Calculated properties

| Formula | Space group | Functional | Result |
|---|---|---|---|
| CaCu2Sb2O4Se2 | P-1 | BEEF-vdW | DOS within ~0.4 eV of EF 0.375 states/eV per atom |
| AgTeI | C2/m | PBEsol | minimum optical phonon frequency ω_min at the Γ point (imaginary modes negative) 38.38 cm-1 |